Calculated properties

| Crystal | Space group | System | Functional | Strain normal to the (0001) plane [%] |
|---|---|---|---|---|
| ZnAl2SnO6 | No. 164 | +2% biaxial strain in the (0001) plane | PBE+D3(BJ) | -3.966 |
| ordered InTe0.25Se0.25S0.5 | No. 156 | +1.5% biaxial strain in the (0001) plane | PBE+D3(BJ) | -1.294 |
| ordered Sn0.2Ge0.1Si0.7 | No. 160 | +3% biaxial strain in the (0001) plane | r²SCAN | -1.133 |
| rhodochrosite (manganese(II) carbonate) | - | -1% biaxial strain in the (0001) plane | PBE | 1.145 |
| AgLaNCl | No. 160 | +1% biaxial strain in the (0001) plane | PBEsol | -1.092 |
| alpha-LiAlO2 | R-3m | -0.75% biaxial strain in the (0001) plane | PBEsol | 0.185 |
| Zn2NiO3 | No. 164 | -3% biaxial strain in the (0001) plane | PBE | 2.836 |
| WZ gallium(III) arsenide | - | -1.5% biaxial strain in the (0001) plane | PBEsol | 0.655 |
| ordered Cd0.2Hg0.8S | No. 160 | -0.8% biaxial strain in the (0001) plane | PBEsol | 0.762 |
| TaWS2Se2 | No. 156 | +1.5% biaxial strain in the (0001) plane | PBE+D3(BJ) | -0.398 |
| ordered Li0.5Na0.5Cl0.5Br0.5 | No. 160 | +3% biaxial strain in the (0001) plane | PBE | -1.889 |
| ordered Sc0.8In0.2N | No. 166 | -1.6% biaxial strain in the (0001) plane | PBE | 0.745 |